Relaxed structures from a DFT study of these cases:
- C on O's site with added H near the interface of amorphous HfO2 on amorphous InGaZn4O7
- C on O's site near the interface of amorphous HfO2 on amorphous InGaZn4O7

They can include metastable forms and reference structures, such as a clean host or a free molecule. Learned potentials proposed many of the starting structures, and made any amorphous part.

A periodic cell (CGa11Hf40In11O156Zn44, charge +5, net moment 1 μB), relaxed in r2SCAN:
263
Lattice="11 0 0 0 11 0 0 0 26.5684" pbc="T T T"
O 4.33 8.556 0.177
O 10.915 7.119 0.593
In 1.586 2.467 0.822
O 2.831 6.441 0.795
O 9.704 9.512 0.873
O 6.74 8.903 0.953
Zn 0.193 10.757 1.015
Zn 7.39 7.074 1.122
O 6.265 5.497 1.324
Zn 5.906 1.757 1.419
O 1.175 4.399 1.397
Zn 2.839 8.366 1.5
O 5.173 10.938 1.547
In 7.946 10.48 1.569
O 1.823 9.935 1.718
O 10.954 1.521 1.955
Zn 4.552 5.995 1.955
Zn 3.355 0.036 2.194
Zn 10.246 8.07 2.17
O 7.824 1.38 2.335
O 2.664 1.874 2.527
O 5.49 3.204 2.603
O 8.996 3.988 2.603
Zn 5.517 9.115 2.57
Ga 9.384 2.22 2.73
Zn 7.041 4.282 2.667
Zn 1.817 5.607 2.652
O 8.6 7.142 2.764
O 4.256 7.706 2.911
O 3.517 5.264 3.546
O 7.097 9.858 3.592
Zn 1.04 1.605 3.664
In 3.859 3.117 3.81
O 0.413 6.281 3.817
In 9.298 5.532 3.979
O 10.381 9.04 3.986
O 4.113 10.54 4.023
Zn 8.264 8.501 4.247
Zn 5.928 0.195 4.436
O 10.105 1.686 4.447
O 7.322 4.899 4.592
Ga 3.773 6.911 4.635
O 2.31 8.263 4.731
Ga 0.505 7.846 4.848
O 5.239 2.022 5.041
O 2.026 3.002 5.038
Zn 10.274 10.77 4.959
O 1.387 0.174 5.213
Ga 2.859 9.971 5.159
Zn 6.566 3.363 5.402
Zn 1.251 4.84 5.42
O 10.307 4.67 5.718
O 8.536 7.272 5.736
O 5.245 7.396 5.664
O 2.715 5.946 6.047
Zn 6.695 6.145 6.016
Zn 9.734 2.807 6.061
O 8.91 10.355 6.247
Ga 1.667 1.68 6.335
O 6.092 10.858 6.463
O 7.897 2.406 6.709
O 0.362 7.538 6.654
Zn 4.967 1.463 6.85
O 5.418 4.494 6.752
Zn 5.451 8.978 6.755
O 3.461 9.456 6.9
Ga 7.741 0.544 7.016
O 0.203 2.211 7.242
In 9.802 6.139 7.222
Zn 2.262 7.608 7.16
Zn 8.533 8.709 7.181
O 3.087 1.239 7.448
Zn 3.792 5.168 7.501
O 7.761 5.585 7.751
C 0.504 10.313 8.144
O 6.773 8.539 8.182
In 6.714 3.877 8.326
Ga 3.203 10.61 8.405
O 5.456 2.187 8.564
O 1.474 9.619 8.553
O 10.385 10.363 8.623
Zn 0.682 3.312 8.74
O 10.56 4.875 8.74
O 3.323 6.885 8.676
O 9.298 7.668 8.725
O 7.87 0.384 8.865
O 2.514 4.135 8.87
Zn 3.6 2.571 9.22
In 7.187 6.747 9.437
O 4.55 10.008 9.522
Zn 9.115 1.615 9.55
Zn 4.383 8.059 9.786
O 5.786 5.123 9.908
In 6.926 9.813 9.938
O 2.634 0.703 10.015
O 10.899 1.858 10.1
O 7.918 3.103 10.059
In 10.423 8.659 10.145
Zn 6.354 1.95 10.335
Ga 10.265 5.632 10.342
In 2.439 5.861 10.3
O 0.589 6.921 10.621
O 6.089 8.029 10.809
Ga 1.017 0.567 10.852
O 4.434 2.467 11.011
O 8.561 6.109 10.958
O 6.448 0.334 11.31
O 8.698 9.15 11.258
O 0.734 9.808 11.322
In 4.274 0.241 11.363
Zn 4.898 4.362 11.414
O 3.525 7.524 11.544
Zn 8.292 4.221 11.586
O 10.595 4.41 11.697
O 2.794 4.62 11.908
Zn 10.496 2.547 12.025
Zn 1.932 8.444 12.21
Zn 2.78 2.636 12.369
Zn 8.263 7.529 12.444
O 1.111 1.459 12.523
O 9.018 1.506 12.644
Ga 5.083 8.007 12.622
Zn 8.947 10.566 12.562
O 4.852 9.834 12.828
Zn 0.21 5.53 13.156
Zn 6.369 0.12 13.309
O 3.895 1.176 13.271
O 4.989 4.235 13.377
O 6.6 7.133 13.358
O 8.167 4.164 13.474
O 1.325 7.059 13.512
Zn 3.179 5.039 13.822
O 9.508 6.649 13.787
Zn 0.903 10.868 13.784
Zn 6.516 5.2 13.862
O 2.279 9.475 13.947
O 7.562 9.808 13.96
O 10.229 9.925 13.958
O 6.553 1.888 14.106
Ga 8.337 2.412 14.213
O 2.617 3.143 14.338
Zn 10.676 8.077 14.344
O 4.506 7.85 14.538
Zn 3.827 10.547 14.5
O 10.806 4.211 14.605
Hf 4.726 2.459 14.726
Hf 0.916 2.625 15.24
Hf 2.513 7.755 15.181
Hf 9.169 5.257 15.325
O 9.696 1.702 15.4
O 1.337 0.653 15.512
O 2.793 5.786 15.541
Hf 6.412 7.774 15.545
Hf 8.822 10.231 15.527
O 7.169 5.86 15.616
O 4.633 0.765 15.936
O 0.639 7.936 16.047
O 8.093 3.641 16.059
O 8.411 8.34 16.067
O 4.819 3.873 16.162
O 7.539 0.533 16.405
O 2.953 9.018 16.778
O 10.321 9.962 16.832
O 1.649 3.337 16.881
O 5.821 9.219 16.858
O 5.322 6.689 16.989
O 9.701 6.007 17.061
Hf 1.347 10.325 17.117
Hf 8.682 2.074 17.325
Hf 3.181 4.787 17.289
Hf 6.469 4.75 17.394
Hf 5.762 0.158 17.552
Hf 10.252 7.913 17.584
O 10.105 3.531 18.104
Hf 4.371 8.031 18.122
O 1.865 0.824 18.22
O 7.166 3.01 18.309
O 10.124 1.029 18.373
O 2.907 6.495 18.374
O 4.777 4.472 18.563
Hf 0.751 2.393 18.668
O 7.562 5.884 18.709
O 0.716 9.093 18.679
O 4.589 10.011 18.845
O 7.435 0.446 18.859
O 8.82 8.648 18.919
O 5.048 1.599 19.172
O 2.195 3.979 19.2
Hf 9.422 5.144 19.222
O 0.06 6.612 19.164
Hf 9.168 10.631 19.624
O 5.479 7.538 19.791
Hf 4.109 3.351 20.119
Hf 7.071 2.066 20.3
Hf 1.618 5.702 20.259
Hf 7.55 7.719 20.256
O 8.514 3.669 20.421
Hf 4.293 0.08 20.512
O 0.468 2.098 20.606
Hf 1.09 8.958 20.609
O 2.336 10.486 20.655
O 10.78 4.715 20.828
O 8.811 1.157 20.864
O 2.538 7.542 20.896
O 8.816 6.423 20.964
O 10.7 10.385 21.028
O 3.263 1.798 21.122
O 5.808 3.483 21.129
O 8.146 9.56 21.205
O 3.4 4.949 21.304
O 6.07 0.581 21.408
Hf 9.804 2.767 21.666
Hf 4.602 7.383 21.704
O 4.639 9.478 21.801
Hf 1.529 0.916 21.922
O 10.876 7.905 22.053
O 6.617 7.98 22.158
O 1.274 5.806 22.432
Hf 10.031 5.934 22.55
O 7.771 2.559 22.708
O 5.65 5.893 22.664
Hf 6.488 10.042 22.672
O 1.557 3.017 22.916
O 1.427 9.653 22.931
Hf 9.843 9.86 22.9
O 10.752 1.096 23.04
Hf 6.425 4.082 23.021
Hf 2.759 4.478 23.22
O 10.163 3.94 23.282
O 3.553 7.372 23.441
Hf 1.504 7.63 23.445
O 8.149 5.474 23.482
O 8.2 10.859 23.537
O 4.514 3.442 23.643
O 2.551 0.817 23.693
O 8.809 8.215 23.75
Hf 7.009 7.098 24.115
O 5.645 0.595 24.241
O 10.902 6.708 24.528
O 6.01 8.913 24.502
Hf 0.313 2.46 24.58
Hf 7.653 1.462 24.659
O 10.693 9.703 24.771
Hf 4.035 1.814 24.872
O 2.387 5.656 24.876
Hf 1.8 10.397 24.923
O 7.057 3.531 25.005
Zn 8.96 4.154 24.968
O 9.412 2.046 25.218
O 5.521 6.102 25.295
O 2.061 8.4 25.281
O 2.271 2.928 25.453
Hf 3.818 7.113 25.515
Hf 9.802 8.098 25.658
O 10.79 4.128 25.751
O 3.583 10.988 25.849
O 8.145 7.004 25.897
O 0.827 0.852 26.009
Hf 5.485 10.133 26.102
O 7.189 0.361 26.33
Zn 5.826 4.364 26.308
Hf 0.943 5.614 26.342
O 4.963 2.597 26.45

A periodic cell (CGa11Hf40In11O156Zn44, charge +6), relaxed in r2SCAN:
263
Lattice="11 0 0 0 11 0 0 0 26.5684" pbc="T T T"
O 4.353 8.55 0.197
O 10.937 7.118 0.604
In 1.722 2.484 0.748
O 2.846 6.466 0.824
O 9.773 9.537 0.902
O 6.766 8.909 1.006
Zn 0.269 10.789 1.037
Zn 7.421 7.084 1.128
Zn 5.938 1.739 1.348
O 6.31 5.502 1.328
O 1.237 4.383 1.383
Zn 2.865 8.396 1.508
In 7.997 10.481 1.566
O 5.192 10.934 1.567
O 1.86 9.953 1.831
Zn 4.619 6.069 1.945
O 0.048 1.571 1.95
Zn 10.309 8.089 2.172
Zn 3.408 0.051 2.271
O 7.879 1.352 2.382
O 2.806 1.929 2.453
O 5.605 3.169 2.574
O 9.057 3.946 2.596
Zn 7.116 4.278 2.639
Zn 1.907 5.618 2.608
Zn 5.552 9.164 2.644
Ga 9.45 2.177 2.733
O 8.682 7.116 2.767
O 4.286 7.736 2.94
O 3.607 5.29 3.527
Zn 1.158 1.804 3.575
O 7.211 9.867 3.631
In 3.967 3.171 3.762
O 0.497 6.27 3.819
In 9.386 5.487 3.933
O 10.426 9.027 4.035
O 4.316 10.441 4.079
Zn 8.306 8.447 4.21
Zn 6.1 0.248 4.432
O 10.17 1.629 4.461
O 7.386 4.923 4.589
Ga 3.81 6.929 4.639
O 2.34 8.297 4.808
Zn 10.682 10.779 4.805
O 1.717 0.385 4.947
Ga 0.546 7.819 4.886
O 5.348 2.022 5.002
O 2.105 3.111 4.962
Ga 2.948 9.998 5.145
Zn 6.653 3.38 5.397
Zn 1.281 4.897 5.402
O 10.322 4.653 5.699
O 5.25 7.441 5.719
O 8.504 7.333 5.775
O 2.78 5.962 6.03
Zn 6.678 6.141 6
Zn 9.802 2.768 6.062
Ga 1.788 1.757 6.242
O 6.257 10.861 6.521
O 5.433 4.462 6.732
O 0.384 7.382 6.662
O 0.353 10.282 6.724
Zn 5.043 1.508 6.795
O 7.959 2.427 6.773
Zn 5.43 9.019 6.799
O 9.164 10.413 6.911
O 3.345 9.506 6.997
O 0.32 2.213 7.167
In 9.776 6.082 7.225
Zn 2.258 7.58 7.155
Ga 7.706 0.674 7.34
Zn 8.334 8.561 7.255
O 3.179 1.332 7.412
Zn 3.829 5.199 7.505
C 10.393 10.37 7.505
O 7.711 5.621 7.759
In 6.725 3.891 8.347
O 6.684 8.552 8.277
Ga 3.282 10.72 8.395
O 5.506 2.171 8.544
Zn 0.638 3.278 8.725
O 10.452 4.792 8.748
O 3.31 6.922 8.677
O 9.265 7.61 8.727
O 2.48 4.174 8.828
O 10.499 10.381 8.767
O 7.849 0.446 9.135
Zn 3.623 2.657 9.105
In 7.111 6.721 9.491
O 4.597 10.045 9.522
Zn 4.348 8.096 9.801
O 2.538 0.533 9.907
O 5.649 5.13 9.852
Zn 8.978 1.641 10.11
O 10.874 1.898 10.089
In 10.379 8.651 10.093
In 6.887 9.808 10.071
O 7.773 3.182 10.179
Ga 10.224 5.63 10.321
In 2.423 5.868 10.293
Zn 6.25 1.965 10.386
O 0.561 6.9 10.551
Ga 0.901 0.483 10.699
O 4.286 2.43 10.933
O 6.039 8.008 10.855
O 8.527 6.129 10.971
O 8.676 9.133 11.265
O 0.719 9.738 11.252
In 4.182 0.209 11.372
O 6.349 0.366 11.379
Zn 4.827 4.346 11.392
O 3.486 7.517 11.538
Zn 8.298 4.282 11.664
O 10.519 4.437 11.723
O 2.751 4.611 11.903
Zn 10.673 2.59 12.044
Zn 1.899 8.442 12.217
O 1.15 1.354 12.412
O 9.049 1.526 12.432
Zn 2.751 2.608 12.352
Zn 8.246 7.537 12.482
Ga 5.041 7.975 12.648
Zn 8.962 10.552 12.572
O 4.793 9.801 12.833
Zn 0.176 5.546 13.173
Zn 6.287 0.101 13.342
O 3.906 1.17 13.268
O 4.974 4.21 13.342
O 6.58 7.122 13.381
O 8.158 4.149 13.536
O 1.304 7.058 13.508
Zn 3.157 5.02 13.82
O 9.487 6.647 13.805
Zn 0.903 10.878 13.769
Zn 6.481 5.181 13.894
O 7.584 9.868 13.919
O 2.255 9.467 13.959
O 10.231 9.93 13.96
O 6.563 1.884 14.103
Ga 8.348 2.361 14.09
O 2.595 3.119 14.317
Zn 10.655 8.08 14.354
O 4.479 7.815 14.546
Zn 3.795 10.538 14.525
O 10.798 4.21 14.613
Hf 4.73 2.448 14.73
Hf 2.487 7.735 15.189
O 9.632 1.691 15.311
Hf 0.922 2.646 15.269
Hf 9.157 5.252 15.359
O 1.305 0.667 15.502
O 2.777 5.764 15.541
Hf 8.799 10.216 15.538
O 7.151 5.847 15.629
Hf 6.372 7.742 15.573
O 4.629 0.755 15.931
O 0.62 7.908 16.049
O 8.362 8.336 16.044
O 8.09 3.69 16.149
O 4.821 3.87 16.147
O 7.529 0.512 16.439
O 2.94 9.01 16.769
O 10.313 9.942 16.829
O 1.67 3.342 16.897
O 5.791 9.2 16.872
O 5.295 6.656 17.01
O 9.7 6.01 17.091
Hf 1.337 10.319 17.106
Hf 8.664 2.081 17.3
Hf 3.19 4.796 17.311
Hf 6.476 4.723 17.41
Hf 5.745 0.144 17.581
Hf 10.27 7.9 17.614
O 10.111 3.526 18.098
Hf 4.358 8.024 18.14
O 1.846 0.815 18.21
O 7.14 2.943 18.319
O 10.095 1.026 18.354
O 2.902 6.494 18.397
O 4.772 4.434 18.572
Hf 0.741 2.385 18.676
O 7.558 5.852 18.722
O 0.736 9.08 18.669
O 7.39 0.369 18.905
O 8.825 8.628 18.929
O 4.561 9.995 18.858
O 5.032 1.572 19.187
O 2.188 3.97 19.219
Hf 9.425 5.134 19.235
O 0.068 6.611 19.197
Hf 9.158 10.622 19.623
O 5.481 7.53 19.804
Hf 4.099 3.334 20.142
Hf 7.06 2.034 20.303
Hf 1.614 5.67 20.304
Hf 7.551 7.71 20.273
O 8.511 3.647 20.414
Hf 4.284 0.06 20.532
O 0.443 2.064 20.598
Hf 1.083 8.928 20.606
O 2.331 10.455 20.662
O 10.775 4.698 20.846
O 8.806 1.14 20.869
O 8.809 6.404 20.98
O 2.53 7.515 20.95
O 10.699 10.359 21.023
O 3.245 1.775 21.121
O 5.813 3.465 21.134
O 8.15 9.545 21.22
O 3.385 4.906 21.347
O 6.058 0.573 21.436
Hf 9.796 2.758 21.668
Hf 4.609 7.368 21.721
O 4.647 9.46 21.816
Hf 1.512 0.892 21.917
O 10.888 7.871 22.055
O 6.624 7.966 22.179
O 1.272 5.765 22.471
Hf 10.025 5.929 22.573
O 7.784 2.547 22.728
O 5.658 5.881 22.682
Hf 6.496 10.028 22.681
O 1.51 2.972 22.875
O 1.402 9.636 22.935
Hf 9.854 9.846 22.903
Hf 6.423 4.068 23.022
O 10.742 1.062 23.054
O 10.15 3.922 23.297
Hf 2.726 4.408 23.268
Hf 1.53 7.606 23.439
O 8.152 5.461 23.512
O 3.582 7.401 23.466
O 4.519 3.415 23.623
O 8.208 10.836 23.558
O 2.583 0.786 23.667
O 8.838 8.187 23.749
Hf 7.02 7.093 24.131
O 5.666 0.586 24.254
O 10.921 6.707 24.542
O 6.038 8.914 24.53
Hf 0.288 2.457 24.571
Hf 7.67 1.455 24.655
Hf 4.059 1.778 24.835
O 10.69 9.723 24.791
O 2.401 5.668 24.89
Hf 1.803 10.388 24.904
O 7.042 3.51 25.02
Zn 8.948 4.15 24.99
O 9.415 2.033 25.256
O 2.277 2.97 25.337
O 5.531 6.101 25.318
O 2.064 8.403 25.288
Hf 3.829 7.117 25.523
Hf 9.834 8.099 25.659
O 10.788 4.135 25.755
O 3.594 10.971 25.846
O 8.166 7.025 25.911
O 0.884 0.873 26.016
Hf 5.492 10.126 26.127
Zn 5.807 4.355 26.317
Hf 0.948 5.61 26.341
O 7.169 0.409 26.373
O 4.887 2.613 26.453

A periodic cell (CGa11Hf40In11O156Zn44, charge +4), relaxed in r2SCAN:
263
Lattice="11 0 0 0 11 0 0 0 26.5684" pbc="T T T"
O 4.352 8.569 0.138
O 10.959 7.067 0.54
O 2.945 6.415 0.639
In 1.568 2.413 0.875
O 6.75 8.896 0.922
O 9.733 9.428 0.908
Zn 7.342 7.052 1.085
Zn 0.194 10.709 1.064
O 6.201 5.488 1.317
Zn 5.926 1.73 1.437
O 1.329 4.382 1.47
Zn 2.837 8.283 1.457
O 5.18 10.916 1.543
In 7.982 10.438 1.553
O 1.828 9.852 1.667
Zn 4.438 5.954 1.92
O 10.948 1.478 2.03
Zn 10.277 7.89 2.19
Zn 3.347 10.944 2.179
O 7.836 1.346 2.296
O 2.687 1.746 2.501
Zn 5.521 9.089 2.528
O 8.966 3.978 2.638
Ga 9.366 2.209 2.743
O 5.515 3.149 2.652
Zn 7.006 4.309 2.659
O 8.511 7.122 2.737
O 4.238 7.718 2.875
Zn 1.536 5.054 3.228
O 3.52 5.297 3.554
O 0.198 6.434 3.626
O 7.061 9.869 3.587
In 3.792 3.113 3.725
Zn 1.035 1.656 3.779
In 9.212 5.551 4.008
O 10.303 9.042 4
O 4.057 10.486 4.046
Zn 8.211 8.478 4.197
Zn 5.844 0.176 4.436
O 1.765 3.375 4.421
O 10 1.673 4.489
O 7.238 4.9 4.604
Ga 3.723 6.898 4.574
Ga 0.44 7.824 4.843
O 2.267 8.202 4.767
Zn 10.101 10.759 4.846
O 5.098 2.03 5.062
O 1.329 0.156 5.234
Ga 2.802 9.931 5.183
Zn 6.417 3.381 5.378
O 10.199 4.73 5.745
O 8.437 7.299 5.739
O 5.129 7.359 5.698
Zn 1.185 4.42 5.937
Zn 9.637 2.867 6.015
Zn 6.638 6.16 6.035
O 2.551 5.81 6.143
O 8.86 10.424 6.286
O 6.001 10.858 6.462
O 7.83 2.427 6.704
O 0.306 7.585 6.657
Zn 4.8 1.427 6.843
O 5.421 4.535 6.826
Zn 5.374 8.958 6.764
Ga 1.226 1.023 6.888
O 3.376 9.401 6.945
Ga 7.635 0.568 7.021
O 0.431 2.653 7.015
Zn 8.47 8.754 7.149
In 9.771 6.197 7.242
Zn 2.215 7.536 7.154
Zn 3.759 5.153 7.512
O 2.987 1.136 7.551
O 7.753 5.598 7.777
O 6.715 8.537 8.177
C 0.509 10.605 8.184
In 6.779 3.83 8.298
O 5.398 2.206 8.517
Ga 3.158 10.511 8.505
O 1.351 9.716 8.626
O 3.333 6.855 8.71
O 9.255 7.748 8.705
O 10.352 10.551 8.661
Zn 0.674 3.393 8.832
O 10.587 4.977 8.775
O 7.772 0.397 8.871
O 2.532 4.133 8.955
Zn 3.561 2.516 9.255
In 7.283 6.787 9.445
Zn 9.147 1.501 9.571
O 4.536 9.973 9.586
Zn 4.403 8.024 9.801
O 7.969 3.005 9.961
In 10.495 8.77 10.028
In 6.932 9.783 9.956
O 2.638 0.691 10.125
O 10.933 1.908 10.064
Zn 6.368 1.856 10.21
O 6.171 4.992 10.212
Ga 10.329 5.679 10.422
In 2.411 5.868 10.351
O 0.626 7.04 10.604
O 6.113 7.992 10.816
Ga 1.009 0.643 10.938
O 4.458 2.44 11.021
O 8.644 6.147 10.993
O 8.746 9.174 11.211
O 6.452 0.317 11.307
In 4.29 0.238 11.42
Zn 7.838 4.34 11.376
O 0.692 9.89 11.407
Zn 4.9 4.304 11.464
O 0.006 4.467 11.631
O 3.536 7.559 11.569
O 2.94 4.661 11.935
Zn 10.422 2.713 11.986
Zn 1.908 8.468 12.189
Zn 2.779 2.661 12.378
Zn 8.316 7.585 12.448
Zn 9.05 10.574 12.525
O 9.063 1.519 12.567
O 1.068 1.566 12.587
Ga 5.098 8.009 12.644
O 4.907 9.839 12.886
Zn 0.272 5.536 13.201
Zn 6.438 0.11 13.296
O 3.877 1.183 13.301
O 8.184 4.162 13.287
O 5.059 4.221 13.445
O 6.649 7.165 13.366
O 1.347 7.09 13.52
Zn 6.594 5.224 13.821
O 9.546 6.652 13.789
Zn 0.943 10.873 13.768
Zn 3.272 5.055 13.861
O 2.322 9.485 13.946
O 7.651 9.811 13.912
O 10.276 9.932 13.963
O 6.584 1.871 14.087
Ga 8.361 2.442 14.128
O 2.656 3.172 14.345
Zn 10.698 8.089 14.35
O 4.527 7.801 14.538
Zn 3.854 10.559 14.533
O 10.796 4.178 14.575
Hf 4.763 2.458 14.72
Hf 0.943 2.602 15.185
Hf 2.533 7.765 15.175
O 9.694 1.648 15.343
Hf 9.192 5.261 15.306
O 1.368 0.645 15.511
Hf 8.854 10.257 15.506
O 2.791 5.792 15.551
O 7.193 5.847 15.609
Hf 6.439 7.767 15.551
O 4.661 0.771 15.948
O 8.128 3.608 15.945
O 0.665 7.951 16.054
O 8.426 8.354 16.056
O 4.814 3.859 16.18
O 7.549 0.519 16.408
O 2.974 9.026 16.775
O 10.338 9.965 16.826
O 1.638 3.319 16.85
O 5.825 9.215 16.85
O 9.723 6.014 17.023
O 5.35 6.689 16.988
Hf 1.361 10.322 17.117
Hf 8.702 2.079 17.267
Hf 3.178 4.761 17.276
Hf 6.464 4.758 17.388
Hf 5.781 0.153 17.557
Hf 10.259 7.921 17.573
O 10.106 3.539 18.066
Hf 4.382 8.03 18.118
O 1.867 0.825 18.221
O 10.125 1.042 18.349
O 7.189 3.013 18.256
O 2.918 6.482 18.351
O 4.79 4.49 18.562
Hf 0.751 2.397 18.65
O 7.581 5.878 18.684
O 0.718 9.103 18.685
O 4.596 10.012 18.845
O 7.438 0.439 18.867
O 8.833 8.658 18.906
O 0.066 6.605 19.13
O 5.064 1.609 19.161
O 2.207 3.976 19.173
Hf 9.433 5.138 19.211
Hf 9.187 10.64 19.62
O 5.511 7.547 19.766
Hf 4.132 3.36 20.113
Hf 1.639 5.723 20.216
Hf 7.092 2.071 20.283
Hf 7.573 7.737 20.254
O 8.529 3.668 20.4
Hf 4.311 0.093 20.511
O 0.485 2.114 20.599
Hf 1.114 8.985 20.616
O 2.353 10.516 20.664
O 10.793 4.715 20.807
O 2.572 7.568 20.816
O 8.829 1.169 20.852
O 8.834 6.431 20.944
O 10.712 10.407 21.025
O 3.289 1.817 21.131
O 5.828 3.484 21.121
O 8.163 9.572 21.193
O 3.429 4.979 21.259
O 6.088 0.596 21.404
Hf 9.819 2.776 21.673
Hf 4.623 7.39 21.673
O 4.659 9.49 21.788
Hf 1.546 0.944 21.93
O 10.891 7.924 22.029
O 6.633 7.995 22.143
O 1.299 5.833 22.372
Hf 10.06 5.939 22.533
O 5.676 5.895 22.612
O 7.797 2.575 22.699
Hf 6.505 10.058 22.673
O 1.601 3.048 22.938
O 1.421 9.671 22.931
Hf 9.87 9.867 22.908
O 10.769 1.131 23.035
Hf 6.451 4.093 23.02
Hf 2.797 4.526 23.181
O 10.2 3.957 23.285
O 3.549 7.352 23.378
Hf 1.501 7.631 23.447
O 8.171 5.48 23.455
O 8.223 10.88 23.522
O 2.538 0.84 23.715
O 4.534 3.465 23.651
O 8.817 8.236 23.743
Hf 7.041 7.105 24.091
O 5.663 0.603 24.236
O 10.902 6.713 24.467
O 6.005 8.908 24.481
Hf 0.359 2.478 24.602
Hf 7.677 1.471 24.668
O 2.386 5.673 24.819
O 10.705 9.694 24.782
Hf 4.041 1.839 24.889
Hf 1.807 10.405 24.942
O 7.102 3.546 24.998
Zn 9.015 4.17 24.978
O 9.44 2.068 25.211
O 5.564 6.089 25.242
O 2.097 8.412 25.254
O 2.298 2.913 25.522
Hf 3.87 7.132 25.459
Hf 9.832 8.065 25.657
O 3.597 0.005 25.844
O 10.855 4.127 25.785
O 8.163 6.984 25.882
O 0.815 0.839 26.039
Hf 5.499 10.143 26.09
O 7.232 0.334 26.31
Zn 5.851 4.365 26.291
O 5.029 2.579 26.446
Hf 1.076 5.572 26.435
